DFT results

Zr3Al intermetallic (Pm-3n) | DFT-PBEsol | E_form: -0.3 eV per atom
Ru5Ir3Ag2 (Cmmm) | PET-OMat-S (machine-learned potential) | E_form: 0.4 eV per atom
ReMnAl2Ge2 (P-4m2) | PET-OMat-S (machine-learned potential) | E_form: -0.1 eV per atom
AgIn intermetallic (P4/mmm), biaxial ε∥ = +1.2%, (001) plane | DFT (LDA) | volume per atom: 19 Å³/atom